| crystal | case | method | quadrupole coupling eQVzz/h of ¹⁴N [MHz] | net spin on the atom (in its Voronoi cell) [electrons] |
|---|---|---|---|---|
| alpha-quartz SiO2 | Zr_Si-N_O complex, charge +2, spin 1/2, about C1 symmetry, nucleus: N with 1 O at 1.32 Å, 1 Si at 1.79 Å and 1 Zr at 2.17 Å, part of the defect and with the most spin | r²SCAN on HSE06 geometries | -5.64 | 0.605 |